First-principles data

1. Ga5N2P2Sb [R3m]: DFT-r2SCAN volume 18.0 Å^3/atom